First-principles data

When rhombohedral Hf$_{2}$Pt$_{3}$Au$_{3}$ (R32, rhombohedral) is calculated with DFT (r2SCAN), the states at the Fermi level per eV per atom of its element (Hf 5d) is 0.65, the states at the Fermi level per eV per atom of its element (Pt 5d) is 0.28 and the states at the Fermi level per eV per atom of its element (Au 5d) is 0.095.
We ran DFT (r2SCAN) on tetragonal Sc$_{2}$FeRh$_{9}$ (P4/mmm, tetragonal) and found that its states at the Fermi level per eV per atom of its element (Sc 3d) is 0.34, its states at the Fermi level per eV per atom of its element (Fe 3d) is 0.69 and its states at the Fermi level per eV per atom of its element (Rh 4d) is 0.80.
When Cs2PaO4 (I4/mmm) is calculated with DFT (r2SCAN), the states at the Fermi level per eV per atom of its element (Pa 6d) is 0.009, the states at the Fermi level per eV per atom of its element (Pa 5f) is 0.21 and the states at the Fermi level per eV per atom of its element (O 2p) is 0.32.
We ran DFT (r2SCAN) on orthorhombic Rh$_{5}$Zn$_{6}$ (Immm, orthorhombic) and found that its states at the Fermi level per eV per atom of its element (Rh 4d) is 0.80 and its states at the Fermi level per eV per atom of its element (Zn 3d) is 0.020.
We ran DFT (r2SCAN) on orthorhombic Ba$_{3}$SrCa$_{4}$ (Pmn2$_{1}$, orthorhombic) and found that its states at the Fermi level per eV per atom of its element (Ba 5d) is 0.43, its states at the Fermi level per eV per atom of its element (Sr 4d) is 0.33 and its states at the Fermi level per eV per atom of its element (Ca 3d) is 0.23.
We ran DFT (r2SCAN) on hexagonal Nb$_{2}$PtZn$_{3}$ (P6$_{3}$/mmc, hexagonal) and found that its states at the Fermi level per eV per atom of its element (Nb 4d) is 1.37, its states at the Fermi level per eV per atom of its element (Pt 5d) is 0.39 and its states at the Fermi level per eV per atom of its element (Zn 3d) is 0.022.
When orthorhombic NbPtSi (Pnma, orthorhombic) is calculated with DFT (r2SCAN), the states at the Fermi level per eV per atom of its element (Nb 4d) is 0.90, the states at the Fermi level per eV per atom of its element (Pt 5d) is 0.34 and the states at the Fermi level per eV per atom of its element (Si 3p) is 0.16.
When tetragonal Sc$_{4}$HfAg (P4/mmm, tetragonal) is calculated with DFT (r2SCAN), the states at the Fermi level per eV per atom of its element (Sc 3d) is 1.17, the states at the Fermi level per eV per atom of its element (Hf 5d) is 1.18 and the states at the Fermi level per eV per atom of its element (Ag 4d) is 0.052.
When ScTi5Ga6 (C2/m) is calculated with DFT (r2SCAN), the states at the Fermi level per eV per atom of its element (Sc 3d) is 0.53, the states at the Fermi level per eV per atom of its element (Ti 3d) is 1.04, the states at the Fermi level per eV per atom of its element (Ga 4s) is 0.020 and the states at the Fermi level per eV per atom of its element (Ga 4p) is 0.15.
When monoclinic Sc$_{2}$GaSi (P2$_{1}$/m, monoclinic) is calculated with DFT (r2SCAN), the states at the Fermi level per eV per atom of its element (Sc 3d) is 0.93, the states at the Fermi level per eV per atom of its element (Ga 4s) is 0.009, the states at the Fermi level per eV per atom of its element (Ga 4p) is 0.26 and the states at the Fermi level per eV per atom of its element (Si 3p) is 0.16.
We ran DFT (r2SCAN) on orthorhombic Mo$_{2}$FeB$_{2}$ (Immm, orthorhombic) and found that its states at the Fermi level per eV per atom of its element (Mo 4d) is 0.51, its states at the Fermi level per eV per atom of its element (Fe 3d) is 0.73 and its states at the Fermi level per eV per atom of its element (B 2p) is 0.074.
We ran DFT (r2SCAN) on hexagonal Hf$_{6}$Zr$_{2}$Mn (P$\bar{6}$2m, hexagonal) and found that its states at the Fermi level per eV per atom of its element (Hf 5d) is 0.73, its states at the Fermi level per eV per atom of its element (Zr 4d) is 0.63 and its states at the Fermi level per eV per atom of its element (Mn 3d) is 0.34.
When cubic Mn$_{7}$O$_{12}$ (Im$\bar{3}$, cubic) is calculated with r2SCAN+U, the states at the Fermi level per eV per atom of its element (Mn 3d) is 0.34 and the states at the Fermi level per eV per atom of its element (O 2p) is 0.12.
When orthorhombic TaNbGe (Pnma, orthorhombic) is calculated with DFT (r2SCAN), the states at the Fermi level per eV per atom of its element (Ta 5d) is 0.33, the states at the Fermi level per eV per atom of its element (Nb 4d) is 0.56, the states at the Fermi level per eV per atom of its element (Ge 4s) is 0.006 and the states at the Fermi level per eV per atom of its element (Ge 4p) is 0.066.
We ran DFT (r2SCAN) on Y3GeSe2 (Immm) and found that its states at the Fermi level per eV per atom of its element (Y 4d) is 0.44, its states at the Fermi level per eV per atom of its element (Ge 4s) is 0.003, its states at the Fermi level per eV per atom of its element (Ge 4p) is 0.11 and its states at the Fermi level per eV per atom of its element (Se 4p) is 0.055.
We ran DFT (r2SCAN) on tetragonal ZrMnNiSi$_{2}$ (I$\bar{4}$m2, tetragonal) and found that its states at the Fermi level per eV per atom of its element (Zr 4d) is 0.80, its states at the Fermi level per eV per atom of its element (Mn 3d) is 0.88, its states at the Fermi level per eV per atom of its element (Ni 3d) is 0.60 and its states at the Fermi level per eV per atom of its element (Si 3p) is 0.15.